DFT results

With r2SCAN+rVV10, we obtain for V2Ni3 (110) (space group Cmcm) (8.3 Å film) a magnetic moment per atom of 0.32 μ_B/atom.

Calculations on In substituting for Si in SiS2 (space group P21/c) (1 in 12) with r2SCAN+D3(BJ) yield a unit cell dimension a of 6.299 Å, a b-axis length of 7.768 Å, a c of 5.904 Å, an average distance from the dopant site to its 4 nearest neighbors of 2.458 Å and a lattice volume change on a per-atom basis of 1.913 %.

With r2SCAN+D3(BJ), we obtain for V_Ge^{0} (site 2 of 2) in Zn3Ga2Ge3N8 (space group P-4) (32-atom cell) a M_tot per cell of 4 Bohr magnetons and a largest atomic spin magnetic moment of 0.606 Bohr magnetons.

With DFT (PBEsol), we obtain for In2V2O7 (110) (space group C2/m) (15.4 Å film) a surface energy σ of 0.82 J m-2.